DFT results

Compound & Case & Method & Remark & Mean ICOHP per Br-Ga bond, added Br with 1 Ga neighbors [eV] & Average covalent bond order ICOBI between Br and Ga for newly added Br bonded to 1 Ga \\
\hline
GaN(101̄0) passivated by one OH on each outermost Ga and one H on each outermost N, after replacing 6.1 OH per nm² by Br & A = 0.99 nm² per surface cell & r²SCAN+rVV10 & from a provisional projection & -6.46 & 0.91 \\